Computed values

- rhombohedral lanthanum aluminate [#167], Ru-on-La substitution: DFT-r2SCAN (remark: this charge state isn't settled) shortest Ru–O bond length, q = +3 1.66 Å, magnitude of the Ru displacement from its lattice site for defect charge +3 0.80 Å